First-principles data

| compound | system | functional | remark | result |
|---|---|---|---|---|
| α-cristobalite SiO₂(101) with a single-silanol density of 4.9 × 10^14 cm⁻² | etch step (*O)3Si(OH) + HCl(g) → (*O)2SiCl(OH) + *OH (HCl breaking the Si-O back bond), periodic surface cell, 1.63 nm² in area | RPBE//r2SCAN+rVV10 | r2SCAN+rVV10 missed its lab check on barriers | activation energy Ea, referenced to the adsorbed state 1.45 eV; transition-state energy vs. reactants at infinite separation 1.32 eV; transition-state energy relative to the final state, ETS − EFS -0.10 eV; overall barrier height, max(Ej − Ei) for state j after state i 1.55 eV |
| H/Si(001)-(2×1) with ε∥ = +3.0% | reaction SiH4(g) + H* → SiH3* + H2(g) (exchange with a surface group; the molecule's Si atom gives one of its own H atoms to the leaving group, and takes the surface's) at a surface Si atom, slab model with a 2.51 nm² lateral cell | r2SCAN+rVV10 | not checked against measurements | Ea (relative to the adsorbed state) 2.32 eV; saddle-point energy relative to the separated reactants 2.11 eV; reverse barrier from the adsorbed products 2.28 eV; Ea,overall incl. desorption (largest energy increase from any state to a later one) 2.32 eV |